First-principles data

According to r2SCAN+rVV10, a C atom (in C5H9N2, which has no bond to the surface; bonded to 3 H and N; one of 2 alike) of reacted 1,3-dimethylimidazol-2-ylidene (turned into C5H9N2 (with H from the slab, with no bond to the surface)) on 4H-SiC(0001), with one OH on each top Si atom (coverage 1.02 per nm²) (remark: an idealized termination; other products may be lower) has a C-H bond distance of 1.09 Å, a C-N bond distance of 1.45 Å and a height h above the top non-H atom of the adsorbate-free slab of 2.6 Å.
According to r2SCAN+rVV10, the etch step *ZrBr + HBr(g) → *ZrBr-Br + H (on 1 O) (HBr splitting its H-Br bond; once the site has reacted with 1 HBr) on clean m-ZrO$_2$($\bar{1}$11) (surface area of 1.33 nm² per cell) (remark: not checked against measurements) has an adsorption energy of the reactant in the initial state, negative when bound of -0.73 eV.
According to r2SCAN molecular dynamics, one impact of a neutral 4 eV Xe atom on pristine platinum (111) surface (incidence angle 45° from the surface normal, impact parameters 1.17 and 1.94 Å to two top-layer Pt atoms, slab at 0 K, depth measured from the topmost host atom, positive inward) (remark: one trajectory, not a mean) has a kinetic energy of the impinging particle at a simulation time of 1.3 fs of 4.07 eV, a kinetic energy of the impinging particle at a simulation time of 27.2 fs of 4.10 eV, a kinetic energy of the impinging particle at a simulation time of 53.6 fs of 4.10 eV, a kinetic energy of the impinging particle at a simulation time of 80.2 fs of 3.96 eV, a kinetic energy of the impinging particle at a simulation time of 107.7 fs of 3.49 eV and a kinetic energy of the impinging particle at a simulation time of 137.3 fs of 2.26 eV.
According to LAK, RuHfSi [Ima2] (r2SCAN-optimized geometry with lattice parameters c < a < b) has a resistivity–mean free path product for transport along a, constant-λ approximation of 15.4 ×10⁻¹⁶ Ω m², a resistivity–mean free path product for transport along b, constant-λ approximation of 86.0 ×10⁻¹⁶ Ω m², a ρ₀λ product along c (constant mean free path approximation) of 59.5 ×10⁻¹⁶ Ω m² and a resistivity-mean free path product ρλ in the constant-λ approximation (from the orientationally averaged conductivity) of 32.2 ×10⁻¹⁶ Ω m².
At the r2SCAN meta-GGA level, an O atom (bonded to 2 In and 1 Zn; 2.55 Å from the defect) at an O vacancy (charge +2; the missing O was bonded to 1 In, 1 Ga and 1 Zn; nearest metals In at 2.2 Å, Ga at 2.5 Å, Zn at 2.7 Å, Zn at 3.0 Å and Ga at 3.8 Å) in amorphous 1:3:2 indium-gallium-zinc oxide (remark: such values missed their lab check; a learned potential made the glass; includes a lasting rearrangement of the glass) shows a nuclear quadrupole coupling constant C_Q of ¹⁷O of 6.03 MHz and an asymmetry parameter η of the electric field gradient tensor of 0.18.
According to HSE06 hybrid DFT, N replacing O in c-In$_2$O$_3$ (ground-state configuration in each charge state) (remark: not checked against measurements) has a relaxation volume (charge state -1, electron reservoir at the VBM) of 3.4 Å^3, an Ω$_{rel}$ for q = -1 with E$_F$ at the conduction-band minimum of -2.5 Å^3, a lower bound over defect orientations of the formation energy change per unit tensile biaxial strain in the (001) plane, charge -1, Fermi level at VBM of -39 meV/%, a maximum dE_f/dε over defect orientations for biaxial tensile strain in the (001) plane, q = -1, E$_F$ at the VBM of -34 meV/%, a strain derivative of the defect formation energy for uniaxial stress along [110] (tensile strain positive), charge state -1, E$_F$ at the VBM, minimum over defect orientations of -18 meV/% and a formation energy change per unit tensile strain under [110] uniaxial stress, highest value over orientations, q = -1, E$_F$ at the valence band maximum of -9 meV/%.
According to scalar-relativistic MP2, a pair of neutral Ga and Tl atoms in vacuum (lowest state found, referenced to the free atoms) (remark: not checked against measurements; lacks spin-orbit coupling, which matters here) has an interatomic potential energy U(r) at r = 1.1 Å of 132.8 eV, an interatomic potential energy U(r) at r = 1.2 Å of 83.59 eV, an interatomic potential energy U(r) at r = 1.3 Å of 53.02 eV, an interatomic potential energy U(r) at r = 1.4 Å of 33.76 eV, an interatomic potential energy U(r) at r = 1.5 Å of 21.45 eV and an interatomic potential energy U(r) at r = 1.6 Å of 13.52 eV.
According to DFT (PBEsol), Ru at the Σ5 (210)[001] symmetric tilt grain boundary in fcc Rh (areal solute density 1.24 atoms/nm²) (remark: the same calculation in r2SCAN missed its lab check) has a segregation energy at the most favorable segregation site, referenced to the lowest-energy bulk Rh site (negative means segregation is favorable) of -0.05 eV.
At the DFT (PBEsol) level, As replacing Ga in GaInZnO$_4$ [R3m] (ordered cell, neutral defect) shows a distance between As and its 5th closest O neighbour of 2.05 Å and a bond-stretching force constant k between As and its 5th closest O atom of 1.4 eV/Å².
At the r2SCAN meta-GGA level, the (21$\bar{3}$1) twin boundary of HCP Re (remark: this method missed its lab check) shows a grain boundary formation energy of 1.663 J/m^2 and an excess volume per area, ΔV/A of 0.17 Å.
According to r2SCAN+rVV10, the ligand transfer Cl* + Sn(acac)2 → acac* + SnCl(acac), which hands acac to a top Hf atom (originally bonded to 4 O and 3 Cl) on Cl-terminated m-HfO$_2$($\bar{1}$11) (9.2 Cl nm⁻²) (surface area of 1.31 nm² per cell) (remark: includes the strain of a crowded layer) has a ΔZPE of adsorption before reaction of -0.01 eV.
According to scalar-relativistic CCSD(T), the isolated neutral Ge–Ge diatomic system (lowest electronic state found, head-on collision, vs. center-of-mass energy) (remark: not checked against measurements) has a r$_{min}$ at 1 eV of 1.735 Å, a r$_{min}$ at 3 eV of 1.646 Å, a r$_{min}$ at 10 eV of 1.472 Å, a r$_{min}$ at 30 eV of 1.257 Å, a r$_{min}$ at 100 eV of 1.004 Å and a r$_{min}$ at 300 eV of 0.798 Å.
At the DD-RSH-CAM level, Ti replacing Hf in zircon-type HfSiO$_4$ (remark: this method missed its lab check on levels) shows a full width at half maximum of the emission band at 300 K for electron capture at charge 0 of 0.79 eV.
At the PBE0-D3(BJ)/SMD//B3LYP-D4 level, the aqueous cleavage of the Si-H bond of Si(BH3⁻)(SiH3)(OH)-H (a cluster model of silicon with boron) by OH⁻ (associative attack at 1 molar etchant, with 3 more water molecules included explicitly) (remark: this method missed its lab check; the change with temperature is unreliable; continuum solvation is poor at so high a charge) shows a log10(k$_{Eyring}$/s⁻¹) per bond at 80 °C with 1 mol/L etchant of -0.2.
At the DFT-LDA level, wurtzite Al$_{0.67}$Sc$_{0.33}$N doped with 4.17% Lu on the cation sites (cell relaxed to zero stress, single Al$_{30}$Sc$_{16}$Lu$_2$N$_{48}$ SQS, all units switched together via the layered hexagonal phase) (remark: the same calculation in r2SCAN+rVV10 missed its lab check; real films switch at far lower fields) shows an intrinsic coercive field for forward switching, from the steepest slope of the energy path of 7.5 MV/cm and an intrinsic E$_c$ from the steepest slope of the path (backward) of 7.8 MV/cm.
At the LAK on r2SCAN geometries level, a Zn atom (bonded to 5 O; to 4 O without the defect; 3.25 Å from the defect) at an O vacancy holding two H (charge +2; as one H on metal and a hydroxyl; the missing O was bonded to 1 In, 1 Ga and 2 Zn; nearest metals In at 1.8 Å, Zn at 2.0 Å, Zn at 2.2 Å, Ga at 2.4 Å and Zn at 3.6 Å) in amorphous 2:1:1 indium-gallium-zinc oxide (remark: such values missed their lab check; a learned potential made the glass; the sign means little, as η is near 1) shows a ⁶⁷Zn NQCC (C_Q) of -27.5 MHz.
According to r2SCAN+rVV10, La dopant on the Zr site at the 180° (100) domain wall in orthorhombic Pca2_1 ZrO$_2$ (defect at (0, 0, 0) of the nonpolar prototype cell, charge state -1, one per 51 Å² of a wall that preserves the tetragonal pattern and polar-layer registry) (remark: not checked against measurements; uncorrected for its images' field, which can attract the wall) has an unsigned energy difference of the defect between the two domains of 0.008 eV.
At the optB88-vdW//rev-vdW-DF2 level, H$_2$* → 2 H* on Ru(10$\bar{1}$1) (remark: not checked against measurements) shows a reaction energy E$_{rxn}$, non-interacting separate adsorbates of -0.74 eV.
According to rev-vdW-DF2, the reaction 3 Rh(C2H4)2Cp(g) + 8 SiH2I2(g) → Rh3Si4(s) + 3 CpH(g) + 4 SiI4(g) + 6 C2H4(g) + 13/2 H2(g) (remark: this method missed its lab check, putting depositions too far uphill) has a ΔE$_{el}$ for the reaction of -4.69 eV, a reaction free energy at 200 °C with each gas at 1 bar of -9.76 eV, a reaction free energy at 300 °C with each gas at 1 bar of -10.74 eV and a reaction free energy at 400 °C with each gas at 1 bar of -11.72 eV.
At the ωB97X-D3(BJ) level, gaseous SnMe2(OMe) (name: methoxodimethyltin) shows a Hirshfeld spin pop. on OMe of 0.09.
At the r2SCAN+rVV10 level, the reaction Si-Si + H2O → Si-OH + H-Si of one molecule with one Si-Si bond in Si-rich hydrogenated amorphous silicon nitride (a-SiN:H, 13 at.% H, Si$_{52}$N$_{56}$H$_{16}$ supercell) (single reaction site chosen for low E$_{TS}$, 2.26 Å bond, first shell of attacked Si: 3 N and 1 Si, of leaving Si: 3 N and 1 Si, θ at the leaving atom = 96°, 109° and 122° relative to the bond) (remark: this method missed its lab check on reaction energies; the glass is a bond-switching model) shows an overall reaction energy from the free gas molecule and guest-free glass to the product (negative if downhill) of -1.32 eV.
According to rev-vdW-DF2 on r2SCAN+rVV10 geometries, the reaction Si-Si + H2O → Si-OH + H-Si of one molecule with one Si-Si bond in Si$_{40}$C$_{44}$H$_{60}$ model of a-SiC:H at 42 at% H (at a representative 2.31 Å Si–Si bond, attacked Si coordinated by 1 H, 2 C and 1 Si, leaving Si by 2 C and 2 Si at 103°, 113° and 114° to the bond) (remark: barely checked against measurements; the glass is a bond-switching model; other bonds change too; probably about 0.2 eV too low, to judge by coupled cluster on molecules) has an energy of the activated complex relative to the free gas and the bare glass of 2.30 eV and an E$_{act}$ with respect to the molecule's most favorable state next to the bond of 2.48 eV.
According to DD-RSH-CAM, the Pd interstitial in A-type La$_2$O$_3$ (remark: a further charge may be stable; a lower state may be missing; this method missed its lab check) has a most positive thermodynamically stable charge state of 4 e and a minimum stable charge state of 0.00 e.
At the transition-state theory on HSE06-D3(BJ)//r2SCAN+rVV10 level, the reaction [C6H6N]* + Mo(cht)(CO)3 → [C6H6N]Mo(cht)(CO)2* + CO (Mo(cht)(CO)3 = tricarbonyl(cycloheptatriene)molybdenum) at a full inhibitor layer of aniline (bound by aniline + OH* → C6H6N* + H2O; 4.5 per nm²) on a-Al$_2$O$_3$ with a surface OH coverage of 7.2 per nm² (supercell area 1.11 nm², p$_{gas}$ = 10 Pa) (remark: not checked against measurements; from a constrained structure, not a true saddle; one patch of a glass that a learned potential made; the final products' energy is unknown; the slab has a lower form; with estimated vibrations) shows a log₁₀ of the net reaction rate per surface site (s⁻¹) at 150 °C, side reactions ignored of -66.6, a log₁₀ of the net reaction rate per surface site (s⁻¹) at 250 °C, side reactions ignored of -54.3 and a log₁₀ of the net reaction rate per surface site (s⁻¹) at 350 °C, side reactions ignored of -45.9.